Simulation summary

We ran r²SCAN on Ge incorporated on the Nb sublattice (GeNb) in B-Nb2O5 and found that its Bader charge on Ge for defect charge state q = +1 is 2.57 e, its Bader charge on Ge for defect charge state q = 0 is 2.60 e and its Bader charge on Ge for defect charge state q = -1 is 2.58 e.